Computed values

At the r2SCAN level, Al3Zr2Hf2 (space group P6/mmm, hexagonal) shows an electronic density of states near the Fermi level (within about 0.2 eV) of 0.464 states/eV per atom.
At the r2SCAN level, Ga2Mg (space group P-62m, hexagonal) shows an electronic density of states near the Fermi level (within about 0.2 eV) of 0.372 states/eV per atom, an unscreened plasma energy averaged over polarisation directions of 9.353 eV, an ω_p (basal plane) of 9.073 eV, an intraband plasma frequency ω_p (E ∥ c) of 9.888 eV, a mean ρ_0 × λ over crystal directions of 7.510 10⁻¹⁶ Ω m² and a basal-plane resistivity scaling figure of merit (ρ_0λ) of 8.091 10⁻¹⁶ Ω m².
According to HSE06, Pt3YP (space group P4mm, tetragonal) (-1% biaxial strain in the (001) plane) has an electronic density of states near the Fermi level (within about 0.2 eV) of 0.308 states/eV per atom, a strain-induced change in total energy of 3.600 meV atom⁻¹ and an average in-plane stress (tensile positive) of -3.260 GPa.
According to SCAN, CdLaIn4 (space group P4/mmm, tetragonal) has an electronic density of states near the Fermi level (within about 0.2 eV) of 0.565 states/eV per atom.
According to BEEF-vdW, Ni5Ir (space group Cmmm, orthorhombic) (-2.25% biaxial strain in the (010) plane, other dimensions held) has an electronic density of states near the Fermi level (within about 0.2 eV) of 1.551 states/eV per atom, a spin polarization ratio near the Fermi energy of -39.38 % and a maximum local spin moment of 0.625 μ_B.
At the vdW-DF-cx level, V3Zn4 (space group P6/mmm) shows an electronic density of states near the Fermi level (within about 0.2 eV) of 0.641 states/eV per atom.
According to PBEsol, Sn3AgAu4 (space group Pmm2, orthorhombic) has an electronic density of states near the Fermi level (within about 0.2 eV) of 0.388 states/eV per atom.
At the r2SCAN+D3(BJ) level, SnHfS2Te2 (space group P3m1, trigonal) (+3% uniaxial strain along [11-20]) shows an electronic density of states near the Fermi level (within about 0.2 eV) of 0.159 states/eV per atom and an applied uniaxial stress (σ > 0 for tension) of 2.259 GPa.